Simulation summary

MACE-MPA-0 (machine-learned potential) predicts that FeRhCu (space group P4/nmm, No. 129) has a Hill-averaged shear modulus G_H of 62.74 GPa, a VRH Young's modulus of 165.1 GPa, a C11 of 259.9 GPa, a C12 of 74.73 GPa, a C13 of 124.8 GPa and a C33 of 180.7 GPa.
PET-OMat-S (machine-learned potential) predicts that W5V2 (space group I4/mmm, No. 139) has a Hill-averaged shear modulus G_H of 98.64 GPa, a VRH Young's modulus of 262.6 GPa, a C11 of 422.7 GPa, a C12 of 176.7 GPa, a C13 of 177.0 GPa and a C33 of 424.4 GPa.
PET-MAD-S 1.6 (machine-learned potential) gives Hf4AlC2Se (space group P-6m2, No. 187) a Hill-averaged shear modulus G_H of 113.4 GPa, a VRH Young's modulus of 267.8 GPa, a C11 of 276.2 GPa, a C12 of 58.10 GPa, a C13 of 76.72 GPa and a C33 of 284.4 GPa.
PBEsol predicts that LuVPO (space group Pmma, No. 51) (on the lattice of LuVAsO) has a Hill-averaged shear modulus G_H of 25.28 GPa, a VRH Young's modulus of 68.98 GPa, a maximum local spin moment of 1.745 μB, a Hill-averaged Poisson ratio of 0.364, a longitudinal wave speed c_L in a polycrystal of 4.243 km/s and a speed of sound (shear waves, polycrystal) of 1.959 km/s.
r2SCAN gives LuAlB2O6 (space group R-3, No. 148) a Hill-averaged shear modulus G_H of 98.27 GPa, a VRH Young's modulus of 251.6 GPa, a C11 of 406.8 GPa, a C12 of 134.6 GPa and a C13 of 112.1 GPa.
PBEsol gives Ba4BiTe2Br (space group I4/mmm, No. 139) a Hill-averaged shear modulus G_H of 16.02 GPa, a VRH Young's modulus of 40.43 GPa, a C11 of 74.05 GPa, a C12 of 7.50 GPa and a C13 of 7.56 GPa.
PBEsol predicts that GeHf5N8 (space group F-43m, No. 216) has a Hill-averaged shear modulus G_H of 108.5 GPa, a VRH Young's modulus of 280.9 GPa, a C11 of 355.7 GPa, a C12 of 163.7 GPa and a C44 of 117.8 GPa.
PET-MAD-S 1.6 (machine-learned potential) gives BeHgSn2As4 (space group I-4, No. 82) a Hill-averaged shear modulus G_H of 31.53 GPa, a VRH Young's modulus of 80.50 GPa, a C11 of 86.90 GPa, a C12 of 45.56 GPa, a C13 of 46.44 GPa and a C33 of 89.58 GPa.
SevenNet-l3i5 (machine-learned potential) gives ScMnPb (space group P4/nmm) a Hill-averaged shear modulus G_H of 14.74 GPa, a VRH Young's modulus of 41.05 GPa, a C11 of 78.26 GPa, a C12 of 71.57 GPa, a C13 of 49.09 GPa and a C33 of 80.70 GPa.
MACE-MPA-0 (machine-learned potential) predicts that Mg4CdBeS6 (space group P2/m, No. 10) has a Hill-averaged shear modulus G_H of 30.30 GPa, a VRH Young's modulus of 70.47 GPa, a Hill-averaged Poisson ratio of 0.163, a longitudinal wave speed c_L in a polycrystal of 4.870 km/s, a speed of sound (shear waves, polycrystal) of 3.091 km/s and a Debye temperature from elastic constants of 386.6 K.
PET-OMat-S (machine-learned potential) predicts that BaHgIn (space group C2/m) has a Hill-averaged shear modulus G_H of 12.30 GPa, a VRH Young's modulus of 32.28 GPa, a Hill-averaged Poisson ratio of 0.311, a longitudinal wave speed c_L in a polycrystal of 2.435 km/s, a speed of sound (shear waves, polycrystal) of 1.274 km/s and a Debye temperature from elastic constants of 132.2 K.
LDA gives MgHfN2 (space group P3m1) a Hill-averaged shear modulus G_H of 69.83 GPa, a VRH Young's modulus of 186.7 GPa, a C11 of 368.7 GPa, a C12 of 129.9 GPa and a C13 of 84.05 GPa.
PET-OMat-S (machine-learned potential) gives Li3Mg (space group Fm-3m, No. 225) (on the lattice of Li3Tl) a Hill-averaged shear modulus G_H of 7.19 GPa, a VRH Young's modulus of 19.55 GPa, a C11 of 26.73 GPa, a C12 of 21.49 GPa, a C44 of 13.72 GPa and a Hill-averaged Poisson ratio of 0.360.
EAM (force field) gives TaMo15 (space group Pm-3m, No. 221) a Hill-averaged shear modulus G_H of 120.0 GPa, a VRH Young's modulus of 311.7 GPa, a C11 of 436.7 GPa, a C12 of 170.2 GPa, a C44 of 111.8 GPa and a Hill-averaged Poisson ratio of 0.299.
LDA predicts that TiPtPb (space group F-43m, No. 216) (on the lattice of HfPtPb) has a Hill-averaged shear modulus G_H of 42.15 GPa, a VRH Young's modulus of 111.4 GPa, a C11 of 152.1 GPa, a C12 of 79.85 GPa and a C44 of 46.71 GPa.
PET-OMat-S (machine-learned potential) gives ZrAlFe3Co (space group R3m, No. 160) (remark: not the ground state) a Hill-averaged shear modulus G_H of 72.94 GPa, a VRH Young's modulus of 178.7 GPa, a C11 of 198.3 GPa, a C12 of 38.99 GPa, a C13 of 66.90 GPa and a C33 of 242.9 GPa.
SevenNet-l3i5 (machine-learned potential) predicts that VRu7 (space group P-6m2) has a Hill-averaged shear modulus G_H of 80.18 GPa, a VRH Young's modulus of 221.7 GPa, a C11 of 428.9 GPa, a C12 of 265.5 GPa, a C13 of 238.9 GPa and a C33 of 481.4 GPa.
PET-OMat-S (machine-learned potential) predicts that Nb4V4Ru4Al3Ga (space group P-43m, No. 215) has a Hill-averaged shear modulus G_H of 86.45 GPa, a VRH Young's modulus of 223.8 GPa, a C11 of 270.6 GPa, a C12 of 136.9 GPa, a C44 of 102.7 GPa and a Hill-averaged Poisson ratio of 0.294.
PET-OMat-S (machine-learned potential) predicts that LaMnOTe2 (space group C2/m, No. 12) has a Hill-averaged shear modulus G_H of 29.83 GPa, a VRH Young's modulus of 76.62 GPa, a Hill-averaged Poisson ratio of 0.284, a longitudinal wave speed c_L in a polycrystal of 3.882 km/s, a speed of sound (shear waves, polycrystal) of 2.132 km/s and a Debye temperature from elastic constants of 246.9 K.
GAM gives Mg4Se3S (space group P-43m, No. 215) a Hill-averaged shear modulus G_H of 19.59 GPa, a VRH Young's modulus of 51.26 GPa, a C11 of 59.91 GPa, a C12 of 36.78 GPa and a C44 of 27.89 GPa.
PET-OMat-S (machine-learned potential) predicts that Cr3Re4 (space group I4/mmm, No. 139) has a Hill-averaged shear modulus G_H of 101.3 GPa, a VRH Young's modulus of 273.1 GPa, a C11 of 413.5 GPa, a C12 of 218.0 GPa, a C13 of 260.3 GPa and a C33 of 386.5 GPa.
SevenNet-0 (machine-learned potential) gives RuCoAg2Al6 (space group P3m1) a Hill-averaged shear modulus G_H of 34.35 GPa, a VRH Young's modulus of 94.28 GPa, a C11 of 174.0 GPa, a C12 of 111.5 GPa, a C13 of 87.67 GPa and a C33 of 186.3 GPa.
PET-OMat-S (machine-learned potential) gives Ga4SbN3 (space group P63mc) a Hill-averaged shear modulus G_H of 24.78 GPa, a VRH Young's modulus of 68.30 GPa, a C11 of 102.3 GPa, a C12 of 87.71 GPa, a C13 of 67.16 GPa and a C33 of 215.4 GPa.
MACE-MPA-0 (machine-learned potential) predicts that K5CuAs2 (space group R-3m, No. 166) has a Hill-averaged shear modulus G_H of 5.93 GPa, a VRH Young's modulus of 15.66 GPa, a C11 of 25.97 GPa, a C12 of 11.67 GPa, a C13 of 4.36 GPa and a C33 of 38.99 GPa.